Computed values

r²SCAN ΔSCF on r²SCAN+rVV10 geometries gives a surface Ta atom (bonded to 5 N, and to C of the adsorbate; 0.6 Å below the adsorbate-free surface's top heavy atom; one of 2 alike) beside reacted CF (split into C (on N and Ta) and F (on Ta)) on bare cubic TaN(100), distorted (coverage 0.65 per nm²) (remark: its lab check passed, but had no case like this; the thin slab distorts; the surface is metastable, as it has a lower form; the slab is probably too thin, so it may be 0.4 eV off; other products may be lower) a Ta 4f7/2 binding energy shift relative to the substrate peak of 0.02 eV, a Ta 4f7/2 core-level shift excluding final-state screening, relative to the same line of the substrate of -0.15 eV and a final-state contribution to the Ta 4f7/2 core-level shift relative to the substrate peak of 0.17 eV.